DFT results

Within hybrid DFT (HSE06), CaZnGa6 (P4/mmm) is found to have a computed band gap of 0.00 eV.
Within BEEF-vdW, Y2PtAg (No. 38) is found to have a density of states within about 0.2 eV of the Fermi level of 0.665 states/eV per atom and a mean Fermi velocity of 4.116 10⁵ m/s.